DFT results

## orthorhombic AgPtPS<sub>2</sub> (space group #36)
r2SCAN with independent particles and HSE06's gap results
difference in optical absorption threshold between polarizations: 0.27 eV
electronic contribution to the relative permittivity at the independent-particle level: 12.90
theoretical maximum solar cell efficiency for a film 500 nm thick: 18.8 %
linear absorption coefficient at a wavelength of 589 nm: 27.18 per μm

## hexagonal Mg<sub>3</sub>FeAl<sub>3</sub>Ge<sub>2</sub> (space group #189)
Meep, on r2SCAN results
WGP extinction ratio at 248 nm: 25.3 dB
transmission of the wire grid at 248 nm: 60 %

## CaLaGa2 (space group Amm2)
isotropic Eliashberg theory in r2SCAN results
T<sub>c</sub> (iso. Eliashberg, r2SCAN, incl. any SOC correction): 0.9 K

## tetragonal CaCo<sub>2</sub>Ge<sub>2</sub>(116) surface (space group #139)
DFT-r2SCAN results
surface formation energy: 1.3 J m-2

## Rh7Ir2 (space group P-3m1), (0001) surface
r2SCAN+rVV10 results
WF: 5.2 eV

## Sr2CeO4 (space group Pbam), (110) surface
r2SCAN+rVV10 results
surface formation energy: 1.2 J m-2

## ThOTe (space group P4/nmm), gap: own, wavelength: 589, thickness: 500
DFT-r2SCAN results
calculated absorption onset relative to the band gap: 0.74 eV
calculated Kane parameter E<sub>p</sub> for the transition across the lowest direct bandgap: 0.00 eV
RI at 589 nm: 3.47
birefringence at 589 nm: 0.208

## trigonal TlPb<sub>2</sub>Se<sub>3</sub> (space group #164)
r2SCAN+rVV10 results
plasma energy along the a direction: 3.58 eV
b-axis plasma frequency: 3.58 eV
ħω_p,c: 3.70 eV
free-carrier plasma frequency along the direction where it is highest: 3.70 eV

## orthorhombic ordered InAs<sub>0.25</sub>P<sub>0.75</sub> (space group #38)
DFT-HSE06 results
calculated band gap E<sub>g</sub>: 1.0 eV

## InSb3S6 (space group R3m), (0001) surface
r2SCAN+rVV10 results
surface formation energy: 0.1 J m-2

## SnTe (space group Pm-3m)
DFT-r2SCAN results
E<sub>p</sub>,mid/E<sub>p</sub>,max of the three principal plasma energies: 1
solar-weighted absorptance of a planar surface: 38 %
visible light transmittance of a film 200 nm thick: 0.00 %
LSPR quality factor −ε′/ε″ (λ = 555 nm): 0.00
555 nm reflectivity: 56 %
reflectivity difference ΔR between polarisations at λ = 555 nm: 0 points

## rhombohedral ordered Mg<sub>0.8</sub>Hg<sub>0.2</sub>Se (space group #160)
DFT-HSE06 results
calculated E<sub>g</sub>^dir: 1.69 eV

## orthorhombic FeIr<sub>2</sub> (space group #65)
DFT-r2SCAN results
largest local moment: 3.20 Bohr magnetons
saturation magnetization: 0.00 T
absolute spin polarisation at the Fermi level: 0.00 %
energy of the lowest non-ferromagnetic order relative to the ferromagnetic state: -69 meV per magnetic atom

## orthorhombic PdSeS (space group #19)
r2SCAN+rVV10 results
volume: 21 Å³/atom

## orthorhombic MnFe<sub>2</sub>Ge<sub>3</sub> (space group #65)
DFT-r2SCAN results
B<sub>0</sub>: 106 GPa

## orthorhombic Na<sub>3</sub>CuTe<sub>2</sub> (space group #62), temperature: 600, bands: hse06, carriers: electrons, doping: 19
phonons at Γ and the response to a field (r2SCAN+rVV10) results
AMSET input static dielectric constant ε<sub>0</sub>: 9.4
effective POP energy: 21 meV